Simulation summary

TiHf3O8 (space group Fmm2), zirconium dopant on a hafnium site (4-fold site), 1-in-6 replacement by RPBE -> calculated largest energy gap near the Fermi level 3.405 eV, calculated energy gap between occupied and unoccupied states 3.405 eV
ZnCdTe2 (space group P3m1), neutral oxygen interstitial, periodic cell with 36 atoms by HSE06 -> calculated largest energy gap near the Fermi level 1.576 eV, calculated energy gap between occupied and unoccupied states 1.576 eV
Ga6P5As (space group P3m1), silicon dopant on a phosphorus site (site 1 of 5), 6.67% Si substitution by MS2 -> calculated largest energy gap near the Fermi level 1.452 eV, calculated energy gap between occupied and unoccupied states 0.000 eV
Rh4CdZnO8 (space group F-43m) by HSE06@PBE -> calculated largest energy gap near the Fermi level 2.403 eV, calculated energy gap between occupied and unoccupied states 2.403 eV
antiperovskite Na3OCl by HSE06 -> calculated largest energy gap near the Fermi level 3.614 eV, calculated energy gap between occupied and unoccupied states 3.614 eV
lithium aluminum disulfide (space group R3m), magnesium dopant on an aluminum site, 1-in-7 replacement by PBE (remark: doubtful: the moment doesn't fit the electron count, so bands are partly filled on this k-mesh) -> calculated largest energy gap near the Fermi level 1.980 eV, calculated energy gap between occupied and unoccupied states 0.000 eV
lithium cyanamide (space group I4/mmm), phosphorus dopant on a nitrogen site, 1-in-18 replacement by LDA -> calculated largest energy gap near the Fermi level 2.901 eV, calculated energy gap between occupied and unoccupied states 2.901 eV
Sn4S7Se (space group R3m), neutral fluorine interstitial, periodic cell with 24 atoms by PBE+D3 -> calculated largest energy gap near the Fermi level 0.637 eV, calculated energy gap between occupied and unoccupied states 0.000 eV
AlPS2Se2 (space group P-4), neutral phosphorus-site vacancy, periodic cell with 24 atoms by PBE0 -> calculated largest energy gap near the Fermi level 1.888 eV, calculated energy gap between occupied and unoccupied states 0.620 eV, maximum site-projected spin moment 0.159 μ_B
BaTiO3 (space group Amm2), neutral O interstitial, under +2.4% of biaxial strain in the (001) plane, 30-atom cell by LDA -> calculated largest energy gap near the Fermi level 1.962 eV, calculated energy gap between occupied and unoccupied states 1.962 eV [expt.: BaTiO3 (P4mm): band gap = 3.2 eV (undoped)]
tetragonal γ-lithium aluminate, neutral aluminum self-interstitial, periodic cell with 32 atoms by r2SCAN (remark: doubtful) -> calculated largest energy gap near the Fermi level 1.728 eV
Mo2W2SSe7 (space group Cm) by PBE+D3(BJ) -> calculated largest energy gap near the Fermi level 0.772 eV, calculated energy gap between occupied and unoccupied states 0.772 eV
InSi2TaO8 (space group I-4m2), Ti substituting for In, 1 in 4 by PBE -> calculated largest energy gap near the Fermi level 3.398 eV, calculated energy gap between occupied and unoccupied states 0.192 eV
Ge3Si4 (space group P1), neutral germanium-on-silicon antisite defect (site 4 of 8), periodic cell with 28 atoms by r2SCAN -> calculated largest energy gap near the Fermi level 0.723 eV, calculated energy gap between occupied and unoccupied states 0.723 eV
BiBaNa (space group P31m) by PBEsol+D3(BJ) -> calculated largest energy gap near the Fermi level 0.373 eV, calculated energy gap between occupied and unoccupied states 0.373 eV
CdHgSe2 (space group P1), neutral Se vacancy (site 6 of 6), 24-atom cell by PBEsol -> calculated largest energy gap near the Fermi level 0.360 eV, calculated energy gap between occupied and unoccupied states 0.360 eV